Within HISS, a (11-20)-oriented surface of Cu3 Ni2 Pt1 in P3m1, no. 156 (7.8 Å thick layer) (remark: doubtful: the run may have ended in a false, metastable or unconverged electronic or spin state) is found to have an average DOS within approximately ±0.2 eV of the Fermi level of 0.228 states/eV per atom and an electron spin polarization in an energy window around E_F of -2.83 %.